Calculated properties

## amorphous InGaZnO4 quenched at 3 K/ps, Ga atom (bonded to 5 O; 3.16 Å from the defect) at an O vacancy holding one H (charge -1; as H on metal; the missing O was bonded to 2 Ga and 2 Zn; nearest metals Zn at 1.3 Å, Zn at 1.6 Å, Ga at 2.3 Å, In at 2.8 Å and Ga at 3.2 Å)
LAK on r²SCAN geometries results
remark: such values missed their lab check; a learned potential made the glass; it may ionize in a larger cell; metals trap two of the electrons, and in HSE06 such forms are almost never as stable as charge +1
⁷¹Ga C_Q: -10.2 MHz

## amorphous In-Ga-Zn oxide (In:Ga:Zn = 2:2:1), Ga atom (bonded to 5 O; 3.49 Å from the defect) at interstitial H (charge -1; as H on metal; nearest metals In at 1.8 Å, In at 1.9 Å, Ga at 2.7 Å, Ga at 3.2 Å and In at 3.4 Å)
LAK on r²SCAN geometries results
remark: such values missed their lab check; a learned potential made the glass; usually not the lowest form at this charge
⁷¹Ga C_Q: 17.5 MHz

## a-InGaO (In:Ga = 2:1), Ga atom (bonded to 5 O; 2.42 Å from the defect) at interstitial H (charge -1; as a hydroxyl; nearest metals Ga at 2.4 Å, In at 2.6 Å, In at 2.6 Å, Ga at 2.8 Å and In at 2.9 Å)
r2SCAN results
remark: such values missed their lab check; a learned potential made the glass; metals trap two of the electrons, and in HSE06 such forms are almost never as stable as charge +1
⁷¹Ga C_Q: -5.7 MHz
electric-field-gradient (EFG) asymmetry η: 0.80

## amorphous multicomponent oxide with In, Ga and Zn cations in a mole ratio of 2:1:1, Ga atom (bonded to 4 O; 3.32 Å from the defect) at an O vacancy (charge 0; the missing O was bonded to 3 In and 1 Zn; nearest metals In at 1.8 Å, In at 2.0 Å, Zn at 2.1 Å, In at 2.6 Å and Ga at 3.3 Å)
r2SCAN results
remark: such values missed their lab check; a learned potential made the glass; the sign means little, as η is near 1
⁷¹Ga C_Q: 10.3 MHz
electric-field-gradient (EFG) asymmetry η: 0.93

## amorphous multicomponent oxide with In, Ga and Zn cations in a mole ratio of 1:2:1, Ga atom (bonded to 5 O; 2.97 Å from the defect) at interstitial H (charge +1; as a hydroxyl; nearest metals Ga at 2.5 Å, In at 2.7 Å, Zn at 2.7 Å, In at 2.9 Å and Ga at 2.9 Å)
LAK on r²SCAN geometries results
remark: such values missed their lab check; a learned potential made the glass
⁷¹Ga C_Q: -30.1 MHz

## a-GaZnO (Ga:Zn = 5:1), Ga atom (bonded to 4 O; 3.66 Å from the defect) at an O vacancy holding one H (charge -1; as H on metal; the missing O was bonded to 2 Ga and 1 Zn; nearest metals Ga at 1.2 Å, Ga at 1.8 Å, Zn at 2.5 Å, Ga at 3.3 Å and Ga at 3.3 Å)
LAK on r²SCAN geometries results
remark: such values missed their lab check; a learned potential made the glass; metals trap two of the electrons, and in HSE06 such forms are almost never as stable as charge +1
⁷¹Ga C_Q: 15.9 MHz

## amorphous multicomponent oxide with In, Ga and Zn cations in a mole ratio of 1:3:2, Ga atom (bonded to 4 O at 1.80 to 1.86 Å), quenched structure 5, no defects
r2SCAN results
remark: such values missed their lab check; a learned potential made the glass
⁷¹Ga C_Q: -13.5 MHz
electric-field-gradient (EFG) asymmetry η: 0.86

## amorphous multicomponent oxide with In, Ga and Zn cations in a mole ratio of 3:1:1, Ga atom (bonded to 4 O; 3.75 Å from the defect) at interstitial H (charge +1; as a hydroxyl; nearest metals Zn at 2.4 Å, Zn at 2.4 Å, In at 2.6 Å, Zn at 2.8 Å and Zn at 2.9 Å)
r2SCAN results
remark: such values missed their lab check; a learned potential made the glass
⁷¹Ga C_Q: -24.1 MHz
electric-field-gradient (EFG) asymmetry η: 0.88